Simulation summary

crystal; method; remark; result
GaAs0.9375Sb0.0625/AlAs0.5625P0.4375 on GaAs(001); HSE06 with spin–orbit coupling; -; "CBO (second layer relative to the first layer) -0.066 eV; VBO (first layer relative to the second layer) 0.846 eV; theoretical band gap E_g of the first layer 1.133 eV; theoretical band gap E_g of the second layer 1.914 eV"
Ga0.5In0.5As/InP heterostructure (substrate: InP(001)); HSE06 with spin–orbit coupling; -; "CBO (second layer relative to the first layer) 0.292 eV; VBO (first layer relative to the second layer) 0.440 eV; theoretical band gap E_g of the first layer 0.652 eV; theoretical band gap E_g of the second layer 1.384 eV"
β-Al1.25Ga0.75O3/β-AlIn0.25Ga0.75O3 on β-Ga2O3(010); a dielectric-dependent hybrid with spin–orbit coupling; -; "CBO (second layer relative to the first layer) -0.655 eV; theoretical band gap E_g of the first layer 6.367 eV; theoretical band gap E_g of the second layer 5.733 eV"
GaAs/In0.125Al0.1875Ga0.6875As0.125P0.375Sb0.5 heterostructure (substrate: GaAs(001)); HSE06 with spin–orbit coupling; -; "CBO (second layer relative to the first layer) 0.259 eV; VBO (first layer relative to the second layer) -0.432 eV; theoretical band gap E_g of the first layer 1.304 eV; theoretical band gap E_g of the second layer 1.132 eV"
In0.4375Ga0.5625As0.0625P0.9375/GaAs0.375P0.625 on GaAs0.375P0.625(001); HSE06 with spin–orbit coupling; -; "CBO (second layer relative to the first layer) 0.105 eV; VBO (first layer relative to the second layer) -0.043 eV; theoretical band gap E_g of the first layer 1.974 eV; theoretical band gap E_g of the second layer 2.037 eV"
β-Ga0.75Al1.25O3/β-Al1.5In0.25Ga0.25O3 heterostructure (substrate: β-Al1.5In0.25Ga0.25O3(−201)); a dielectric-dependent hybrid with spin–orbit coupling; -; "CBO (second layer relative to the first layer) -0.051 eV; theoretical band gap E_g of the first layer 6.565 eV; theoretical band gap E_g of the second layer 6.357 eV"
MgSe/ZnS0.1875Te0.8125 on InP(001); HSE06 with spin–orbit coupling; -; "CBO (second layer relative to the first layer) 0.060 eV; VBO (first layer relative to the second layer) -1.715 eV; theoretical band gap E_g of the first layer 3.524 eV; theoretical band gap E_g of the second layer 1.869 eV"
GaSb0.9375As0.0625/InSb0.0625As0.9375 heterostructure (substrate: InAs(001)); HSE06 with spin–orbit coupling; -; "CBO (second layer relative to the first layer) -0.801 eV; VBO (first layer relative to the second layer) 0.465 eV; theoretical band gap E_g of the first layer 0.548 eV; theoretical band gap E_g of the second layer 0.212 eV"
CdTe/Cd0.75Hg0.25Te heterostructure (substrate: CdTe(001)); HSE06 with spin–orbit coupling; -; "CBO (second layer relative to the first layer) -0.328 eV; VBO (first layer relative to the second layer) -0.134 eV; theoretical band gap E_g of the first layer 1.266 eV; theoretical band gap E_g of the second layer 0.805 eV"
Hg0.1875Zn0.6875Cd0.125Se/Mg0.875Cd0.125S heterostructure (substrate: ZnSe0.9375Te0.0625(001)); HSE06 with spin–orbit coupling; -; "CBO (second layer relative to the first layer) 0.945 eV; VBO (first layer relative to the second layer) 1.595 eV; theoretical band gap E_g of the first layer 1.515 eV; theoretical band gap E_g of the second layer 4.055 eV"
YScO3/SrSnO3 heterostructure (substrate: YScO3(001)); a dielectric-dependent hybrid with spin–orbit coupling; this method failed a lab check: barrier for electrons; CBO (second layer relative to the first layer) -3.032 eV
YScO3/CaZrO3 on SrTiO3(001); a dielectric-dependent hybrid with spin–orbit coupling; this method failed a lab check: barrier for electrons; CBO (second layer relative to the first layer) -1.153 eV
Ga0.25In0.75P/GaP0.6875As0.3125 heterostructure (substrate: GaAs(001)); HSE06 with spin–orbit coupling; -; "CBO (second layer relative to the first layer) 0.227 eV; VBO (first layer relative to the second layer) -0.185 eV; theoretical band gap E_g of the first layer 1.615 eV; theoretical band gap E_g of the second layer 1.656 eV"
LaLu0.25In0.75O3/SrZrO3 heterostructure (substrate: LaLu0.25In0.75O3(001)); a dielectric-dependent hybrid with spin–orbit coupling; this method failed a lab check: barrier for electrons; CBO (second layer relative to the first layer) 0.035 eV
In0.4375Ga0.5625As0.4375Sb0.5625/InAs heterostructure (substrate: InAs(110)); HSE06 with spin–orbit coupling; -; "CBO (second layer relative to the first layer) -0.416 eV; VBO (first layer relative to the second layer) 0.407 eV; theoretical band gap E_g of the first layer 0.308 eV; theoretical band gap E_g of the second layer 0.300 eV"
Cd0.375Mg0.625Se0.0625Te0.9375/Hg0.3125Cd0.625Mg0.0625Se0.0625Te0.9375 on CdTe(001); HSE06 with spin–orbit coupling; -; "CBO (second layer relative to the first layer) -0.944 eV; VBO (first layer relative to the second layer) -0.477 eV; theoretical band gap E_g of the first layer 2.158 eV; theoretical band gap E_g of the second layer 0.737 eV"
β-Ga1.75Al0.25O3/β-Al1.25In0.25Ga0.5O3 heterostructure (substrate: β-Ga1.75Al0.25O3(010)); a dielectric-dependent hybrid with spin–orbit coupling; -; "CBO (second layer relative to the first layer) 0.494 eV; theoretical band gap E_g of the first layer 5.310 eV; theoretical band gap E_g of the second layer 5.965 eV"
GaP0.4375As0.5625/Ga0.1875Al0.8125P heterostructure (substrate: GaP(001)); HSE06 with spin–orbit coupling; -; "CBO (second layer relative to the first layer) -0.485 eV; VBO (first layer relative to the second layer) 0.930 eV; theoretical band gap E_g of the first layer 1.764 eV; theoretical band gap E_g of the second layer 2.208 eV"
BaGe0.5Zr0.5O3/BaTiO3 heterostructure (substrate: KTaO3(001)); a dielectric-dependent hybrid with spin–orbit coupling; this method failed a lab check: barrier for electrons; CBO (second layer relative to the first layer) -2.427 eV
AlP0.5625As0.4375/Ga0.75In0.25P heterostructure (substrate: GaAs(001)); HSE06 with spin–orbit coupling; -; "CBO (second layer relative to the first layer) 0.375 eV; VBO (first layer relative to the second layer) -0.359 eV; theoretical band gap E_g of the first layer 1.902 eV; theoretical band gap E_g of the second layer 1.919 eV"
β-Al0.25Ga1.75O3/β-Al0.75Ga1.25O3 on β-Al0.25Ga1.75O3(010); a dielectric-dependent hybrid with spin–orbit coupling; -; "CBO (second layer relative to the first layer) 0.535 eV; theoretical band gap E_g of the first layer 5.310 eV; theoretical band gap E_g of the second layer 5.848 eV"
AlP0.4375As0.5625/In0.375Al0.625As0.5P0.5 heterostructure (substrate: AlP0.4375As0.5625(001)); HSE06 with spin–orbit coupling; -; "CBO (second layer relative to the first layer) 0.147 eV; VBO (first layer relative to the second layer) -0.304 eV; theoretical band gap E_g of the first layer 2.038 eV; theoretical band gap E_g of the second layer 1.881 eV"
LaScO3/KTaO3 heterostructure (substrate: GdScO3(001)); a dielectric-dependent hybrid with spin–orbit coupling; this method failed a lab check: barrier for electrons; CBO (second layer relative to the first layer) -2.581 eV
Ge0.4375Si0.5625/Sn0.09375Si0.90625 heterostructure (substrate: Si0.5Ge0.5(110)); HSE06 with spin–orbit coupling; -; "CBO (second layer relative to the first layer) -0.212 eV; VBO (first layer relative to the second layer) 0.070 eV; theoretical band gap E_g of the first layer 1.005 eV; theoretical band gap E_g of the second layer 0.863 eV"
Al0.0625Ga0.9375As0.4375Sb0.5625/In0.375Ga0.625As0.5625Sb0.4375 heterostructure (substrate: InP(001)); HSE06 with spin–orbit coupling; -; "CBO (second layer relative to the first layer) -0.290 eV; VBO (first layer relative to the second layer) -0.064 eV; theoretical band gap E_g of the first layer 0.777 eV; theoretical band gap E_g of the second layer 0.423 eV"
InSb0.1875P0.8125/AlSb0.6875As0.3125 heterostructure (substrate: InSb0.1875P0.8125(001)); HSE06 with spin–orbit coupling; -; "CBO (second layer relative to the first layer) 0.827 eV; VBO (first layer relative to the second layer) -0.141 eV; theoretical band gap E_g of the first layer 0.810 eV; theoretical band gap E_g of the second layer 1.496 eV"
Al0.3125Ga0.6875As0.875P0.125/Ga0.375Al0.625As heterostructure (substrate: GaAs(110)); HSE06 with spin–orbit coupling; -; "CBO (second layer relative to the first layer) 0.022 eV; VBO (first layer relative to the second layer) 0.133 eV; theoretical band gap E_g of the first layer 1.797 eV; theoretical band gap E_g of the second layer 1.952 eV"
Zn0.1875Cd0.8125Se0.75Te0.25/MgS0.125Se0.4375Te0.4375 on Zn0.6875Mg0.3125Te(001); HSE06 with spin–orbit coupling; -; "CBO (second layer relative to the first layer) 1.185 eV; VBO (first layer relative to the second layer) 0.450 eV; theoretical band gap E_g of the first layer 1.227 eV; theoretical band gap E_g of the second layer 2.862 eV"
BiY0.25Al0.75O3/LaScO3 heterostructure (substrate: KNb0.5Sb0.5O3(001)); a dielectric-dependent hybrid with spin–orbit coupling; this method failed a lab check: barrier for electrons; CBO (second layer relative to the first layer) 2.277 eV
Ge0.6875Si0.3125/Ge heterostructure (substrate: Si0.25Ge0.75(001)); HSE06 with spin–orbit coupling; -; "CBO (second layer relative to the first layer) 0.102 eV; VBO (first layer relative to the second layer) -0.300 eV; theoretical band gap E_g of the first layer 0.902 eV; theoretical band gap E_g of the second layer 0.704 eV"
GaAs/In0.4375Ga0.5625As0.25P0.75 heterostructure (substrate: GaAs(110)); HSE06 with spin–orbit coupling; -; "CBO (second layer relative to the first layer) 0.072 eV; VBO (first layer relative to the second layer) 0.284 eV; theoretical band gap E_g of the first layer 1.304 eV; theoretical band gap E_g of the second layer 1.661 eV"
MgTe0.25S0.75/InP heterostructure (substrate: InP(110)); HSE06 with spin–orbit coupling; this method failed a lab check: barrier for electrons; CBO (second layer relative to the first layer) -0.794 eV